Simulation summary

Crystal & Symmetry & System & Theory & Result \\
\hline
WMoGeSi$_3$ & #38 & - & PBE & longest Mo–X distance (X = first-shell neighbor) 2.666 Å \\
ZrHfS$_2$Se$_2$ & - & 2D sheet, at the lattice parameters of ZrPtS$_2$Se$_2$ & optB88-vdW & EA 5.42 eV \\